cubic hafnium(III) nitride (HfN) in Fm3̄m, randomly placed Cl atoms on N sites, 12% of N sites, equivalent to 5.8 per 100 total lattice sites; GGA-PBEsol; density of states at the Fermi level 0.33 states/(eV atom)
cubic nickel monoaluminide (NiAl) in Pm3̄m, free-standing 1.42 nm thick (110) film, 7-layer slab; RPBE on rescaled r²SCAN geometries; density of states at the Fermi level 0.520 states/(eV atom)
Al in Fm-3m, free-standing 0.42 nm thick (110) film, 3 atomic layers; PBEsol on rescaled r²SCAN geometries; density of states at the Fermi level 0.446 states/(eV atom)
Pd2Si in P-62m, free-standing 0.58 nm diameter [2-1-10] nanowire, 12 atoms per repeat, as Pd8Si4; r²SCAN (remark: partly reconstructed from the ideal cut); density of states at the Fermi level (broadened, with the Fermi level inside its gap) 0.606 states/(eV atom)
Os in P63/mmc, free-standing 0.87 nm diameter [10-10] nanowire, 20 atoms per repeat; PBEsol + non-self-consistent spin-orbit coupling on rescaled r²SCAN geometries (remark: functionals differ widely on its moments); density of states at the Fermi level 1.35 states/(eV atom)
NbSi2 in P6222, free-standing 0.37 nm thick (10-10) film, 5 atomic layers, both faces Si-terminated and cut 0.66 Å above the next Si layer; r²SCAN; density of states at the Fermi level 0.516 states/(eV atom)
cubic Mo₃Al in Pm3̄n, randomly placed Mo vacancies, 8% of Mo sites, equivalent to 6.2 per 100 total lattice sites; LDA on PBEsol geometries; density of states at the Fermi level 0.55 states/(eV atom)
NiSi in Pnma, randomly placed B atoms on Si sites, 3.1 per 100 lattice sites, or 6% of the Si sites; GGA-PBEsol; density of states at the Fermi level 0.27 states/(eV atom)
cubic cobalt monosilicide (CoSi) in P2₁3, randomly placed interstitial N atoms, c = 12.0/100 per lattice site; LDA on PBEsol geometries (remark: run without spin, though such a defect may be magnetic; not fully relaxed); density of states at the Fermi level 0.40 states/(eV atom)
cubic zirconium(III) nitride (ZrN) in Fm3̄m, free-standing 0.43 nm diameter [110] nanowire, 4-atom Zr₂N₂ repeat unit; PBEsol on rescaled r²SCAN geometries; density of states at the Fermi level (broadened, with the Fermi level inside its gap) 0.0462 states/(eV atom)
cubic titanium(III) nitride (TiN) in Fm3̄m, free-standing 4.02 nm thick (100) film, 19-layer slab; PBEsol on rescaled r²SCAN geometries; density of states at the Fermi level 0.401 states/(eV atom)
orthorhombic platinum monosilicide (PtSi) in Pnma, randomly placed Si vacancies, 6% of Si sites, equivalent to 3.0 per 100 total lattice sites; GGA-PBEsol (remark: the perfect host distorts too); density of states at the Fermi level 0.24 states/(eV atom)
orthorhombic titanium disilicide (TiSi₂) in Fddd, randomly placed C atoms on Si sites, 4% of Si sites, equivalent to 2.9 per 100 total lattice sites; LDA on PBEsol geometries; density of states at the Fermi level 0.38 states/(eV atom)
tetragonal ditantalum silicide (Ta₂Si) in I4/mcm, randomly placed Ta atoms on Si sites, 19% of Si sites, equivalent to 6.2 per 100 total lattice sites; LDA on PBEsol geometries (remark: many defects may have changed form on relaxing); density of states at the Fermi level 0.69 states/(eV atom)
tetragonal moly disilicide (MoSi₂) in I4/mmm, free-standing 0.78 nm thick (001) film, 6 atomic layers thick, terminated on each side by Si 1.29 Å above the next Mo plane before relaxation, ordered top-side H adsorption at 9.7×10¹⁴ atoms/cm²; PBEsol on rescaled r²SCAN geometries; density of states at the Fermi level (per atom of the conductor) 0.811 states/(eV atom)
cubic ruthenium monoaluminide (RuAl) in Pm3̄m, free-standing 1.52 nm diameter [110] nanowire, 58-atom Al₂₉Ru₂₉ repeat unit; r²SCAN (remark: magnetic here, unlike the bulk, perhaps spuriously; functionals differ widely on its moments); density of states at the Fermi level 0.635 states/(eV atom)
cubic rhodium monosilicide (RhSi) in P2₁3, free-standing 0.54 nm thick (111) film, asymmetric slab of 8 atomic layers, Rh-terminated top surface cut 0.81 Å above the next Si layer; r²SCAN; density of states at the Fermi level 0.723 states/(eV atom)
cubic metallic rhodium (Rh) in Fm3̄m, free-standing 0.76 nm thick (100) film, slab of 4 atomic layers, ordered F adlayer (6.9 atoms/nm²) on the top surface; PBEsol on rescaled r²SCAN geometries (remark: functionals differ widely on its moments); density of states at the Fermi level (per atom of the conductor) 1.68 states/(eV atom)
cubic iridium (Ir) in Fm3̄m, free-standing 3.11 nm thick (111) film, slab of 14 atomic layers, ordered H adlayer (7.8 atoms/nm²) on the top surface; PBEsol on rescaled r²SCAN geometries; density of states at the Fermi level (per atom of the conductor) 0.997 states/(eV atom)
tetragonal titanium monoaluminide (TiAl) in P4/mmm, free-standing 0.6 nm diameter [110] nanowire, indices of the four-atom cell, 5 atoms per repeat, as Al3Ti2; r²SCAN (remark: magnetic here, unlike the bulk, perhaps spuriously; another spin state competes); density of states at the Fermi level 0.683 states/(eV atom)
cubic platinum (Pt) in Fm3̄m, free-standing 0.44 nm diameter [111] nanowire, 7-atom repeat unit; GGA-PBEsol; density of states at the Fermi level 2.15 states/(eV atom)
RuSi in Pm-3m, free-standing 0.78 nm diameter [110] nanowire, 16 atoms per repeat, as Ru8Si8; RPBE on rescaled r²SCAN geometries; density of states at the Fermi level 0.900 states/(eV atom)
hexagonal tungsten monocarbide (WC) in P6̄m2, free-standing 1.21 nm diameter [2-1-10] nanowire, 32-atom W₁₆C₁₆ repeat unit; r²SCAN (remark: magnetic here, unlike the bulk, perhaps spuriously; functionals differ widely on its moments; its moments gain little, and may vanish with more k-points); density of states at the Fermi level 0.373 states/(eV atom)
cubic IrAl in Pm3̄m, free-standing 0.78 nm thick (111) film, 9-atomic-layer slab with two Al-terminated surfaces; RPBE on rescaled r²SCAN geometries; density of states at the Fermi level 0.392 states/(eV atom)
cubic wolfram (W) in Im3̄m, free-standing 1.65 nm diameter [111] nanowire, 37-atom repeat unit; r²SCAN; density of states at the Fermi level 0.608 states/(eV atom)
hexagonal elemental ruthenium (Ru) in P6₃/mmc, free-standing 0.94 nm thick (10-10) film, 8 atomic layers thick, outermost Ru layer on each side 0.78 Å from the subsurface layer before relaxation; PBEsol on rescaled r²SCAN geometries (remark: functionals differ widely on its moments); density of states at the Fermi level 1.24 states/(eV atom)
tetragonal ditungsten nitride (W₂N) in I4₁/amd, randomly placed W vacancies, 18% of W sites, equivalent to 12.0 per 100 total lattice sites; LDA on PBEsol geometries; density of states at the Fermi level 0.43 states/(eV atom)
cubic molybdenum (Mo) in Im3̄m, free-standing 1.12 nm thick (110) film, slab of 5 atomic layers, ordered H adlayer (7.1 atoms/nm²) on the top surface; RPBE on rescaled r²SCAN geometries; density of states at the Fermi level (per atom of the conductor) 0.852 states/(eV atom)
cubic columbium (Nb) in Im3̄m, free-standing 0.94 nm thick (110) film, 4-layer slab; PBEsol + non-self-consistent spin-orbit coupling on rescaled r²SCAN geometries; density of states at the Fermi level 1.23 states/(eV atom)
cubic scandium trialuminide (Al₃Sc) in Pm3̄m, free-standing 0.71 nm thick (111) film, slab of 3 atomic layers, ordered O adlayer (3.5 atoms/nm²) on the top surface; RPBE on rescaled r²SCAN geometries; density of states at the Fermi level (per atom of the conductor) 0.557 states/(eV atom)
cubic copper (Cu) in Fm3̄m, free-standing 4.05 nm thick (110) film, 32-layer slab; PBEsol on rescaled r²SCAN geometries; density of states at the Fermi level 0.290 states/(eV atom)
tetragonal niobium trialuminide (Al₃Nb) in I4/mmm, randomly placed Al atoms on Nb sites, DO22 structure, 3.1 defects/100 lattice sites = 12% of Nb positions; r²SCAN on PBEsol geometries; density of states at the Fermi level 0.21 states/(eV atom)